[DFT-r2SCAN] VCeO4Cl (No. 12), 300 K: single-grain lattice thermal conductivity κ_l (a axis, 100 nm grain) = 2.3 W/(m·K), lattice thermal conductivity along the b axis within a single 100 nm grain = 2.0 W/(m·K), phonon thermal conductivity in the c direction inside one 100 nm grain = 2.6 W/(m·K)
[r²SCAN+rVV10] MnS2 (No. 164), 600 K: single-grain lattice thermal conductivity κ_l (a axis, 100 nm grain) = 18 W/(m·K), lattice thermal conductivity along the b axis within a single 100 nm grain = 18 W/(m·K), phonon thermal conductivity in the c direction inside one 100 nm grain = 1.0 W/(m·K)
[DFT-r2SCAN] SnGa4O8 (No. 12), 300 K: single-grain lattice thermal conductivity κ_l (a axis, 100 nm grain) = 4.9 W/(m·K), lattice thermal conductivity along the b axis within a single 100 nm grain = 13 W/(m·K), phonon thermal conductivity in the c direction inside one 100 nm grain = 6.2 W/(m·K)
[r²SCAN+rVV10] Ba2OBr2 (No. 72), 300 K: single-grain lattice thermal conductivity κ_l (a axis, 100 nm grain) = 0.81 W/(m·K), lattice thermal conductivity along the b axis within a single 100 nm grain = 0.59 W/(m·K), phonon thermal conductivity in the c direction inside one 100 nm grain = 1.5 W/(m·K)
[r²SCAN+rVV10] GaCdSbTe (No. 160), 600 K: single-grain lattice thermal conductivity κ_l (a axis, 100 nm grain) = 2.2 W/(m·K), lattice thermal conductivity along the b axis within a single 100 nm grain = 2.2 W/(m·K), phonon thermal conductivity in the c direction inside one 100 nm grain = 1.6 W/(m·K)
[DFT-r2SCAN] AlIn2P3 (No. 119), 600 K: single-grain lattice thermal conductivity κ_l (a axis, 100 nm grain) = 7.2 W/(m·K), lattice thermal conductivity along the b axis within a single 100 nm grain = 7.2 W/(m·K), phonon thermal conductivity in the c direction inside one 100 nm grain = 3.1 W/(m·K)
[r²SCAN+rVV10] SrLaAsTe (R3m), at 300 K: single-grain lattice thermal conductivity κ_l (a axis, 100 nm grain) = 4.9 W/(m·K), lattice thermal conductivity along the b axis within a single 100 nm grain = 4.9 W/(m·K), phonon thermal conductivity in the c direction inside one 100 nm grain = 4.3 W/(m·K)
[r²SCAN+rVV10] SnTeSe4 (No. 10), 600 K: single-grain lattice thermal conductivity κ_l (a axis, 100 nm grain) = 1.9 W/(m·K), lattice thermal conductivity along the b axis within a single 100 nm grain = 2.3 W/(m·K), phonon thermal conductivity in the c direction inside one 100 nm grain = 0.56 W/(m·K)
[r²SCAN+rVV10] ZnSr2AsP (No. 36), 300 K: single-grain lattice thermal conductivity κ_l (a axis, 100 nm grain) = 1.2 W/(m·K), lattice thermal conductivity along the b axis within a single 100 nm grain = 0.47 W/(m·K), phonon thermal conductivity in the c direction inside one 100 nm grain = 0.86 W/(m·K)
[r²SCAN+rVV10] MgSrBaTe3 (No. 62), 300 K: single-grain lattice thermal conductivity κ_l (a axis, 100 nm grain) = 0.72 W/(m·K), lattice thermal conductivity along the b axis within a single 100 nm grain = 1.2 W/(m·K), phonon thermal conductivity in the c direction inside one 100 nm grain = 0.61 W/(m·K)
[DFT-r2SCAN] In6Sr2BaO12 (No. 174), 300 K: single-grain lattice thermal conductivity κ_l (a axis, 100 nm grain) = 2.1 W/(m·K), lattice thermal conductivity along the b axis within a single 100 nm grain = 2.1 W/(m·K), phonon thermal conductivity in the c direction inside one 100 nm grain = 6.1 W/(m·K)
[DFT-r2SCAN] BaCuV2O7 (Pnma), at 600 K: single-grain lattice thermal conductivity κ_l (a axis, 100 nm grain) = 0.87 W/(m·K), lattice thermal conductivity along the b axis within a single 100 nm grain = 2.0 W/(m·K), phonon thermal conductivity in the c direction inside one 100 nm grain = 1.6 W/(m·K)